Simulation summary

formula & symmetry & theory & result \\
\hline
Y$_{2}$Pt$_{5}$B & Cm & DFT (r2SCAN) & states at Fermi level with spin-orbit coupling 0.23 per eV per atom; cohesive energy with spin-orbit coupling 6.00 eV/atom \\
SrY$_{4}$Te$_{6}$ & Cmcm & r2SCAN+rVV10 & states at Fermi level with spin-orbit coupling 0.34 per eV per atom \\
Au$_{2}$Ga & P2$_{1}$/m & DFT (r2SCAN) & states at Fermi level with spin-orbit coupling 0.31 per eV per atom \\
Y4FeTe & Pnma & DFT (r2SCAN) & states at Fermi level with spin-orbit coupling 0.69 per eV per atom \\
ScHfCo$_{2}$ & P4/mmm & DFT (r2SCAN) & states at Fermi level with spin-orbit coupling 0.36 per eV per atom; cohesive energy with spin-orbit coupling 5.21 eV/atom \\
GaBi & Cmcm & r2SCAN+rVV10 & states at Fermi level with spin-orbit coupling 0.47 per eV per atom \\
Sc$_{4}$Ni$_{2}$PtZn & R$\bar{3}$m & DFT (r2SCAN) & states at Fermi level with spin-orbit coupling 0.58 per eV per atom; cohesive energy with spin-orbit coupling 4.63 eV/atom \\
La$_{4}$CoBiSb & Cmcm & r2SCAN+rVV10 & states at Fermi level with spin-orbit coupling 0.73 per eV per atom \\
TiCo$_{2}$Sn$_{2}$ & Pmmn & DFT (r2SCAN) & states at Fermi level with spin-orbit coupling 0.30 per eV per atom \\
PuSn$_{4}$Te$_{5}$ & I4/mmm & r2SCAN+rVV10 & states at Fermi level with spin-orbit coupling 0.82 per eV per atom \\
Pt$_{3}$Ga & P4/mbm & DFT (r2SCAN) & states at Fermi level with spin-orbit coupling 0.56 per eV per atom \\
TiTaGe & P$\bar{6}$2m & DFT (r2SCAN) & states at Fermi level with spin-orbit coupling 0.58 per eV per atom \\
Ir$_{2}$CoGa & P4/mmm & DFT (r2SCAN) & states at Fermi level with spin-orbit coupling 0.67 per eV per atom \\
Ca$_{2}$RhAu & P4/mmm & DFT (r2SCAN) & states at Fermi level with spin-orbit coupling 0.32 per eV per atom \\
Zr$_{6}$InBi$_{2}$ & P$\bar{6}$2m & DFT (r2SCAN) & states at Fermi level with spin-orbit coupling 0.35 per eV per atom \\
ZrTa$_{4}$ & I4/m & DFT (r2SCAN) & states at Fermi level with spin-orbit coupling 1.30 per eV per atom; cohesive energy with spin-orbit coupling 7.04 eV/atom \\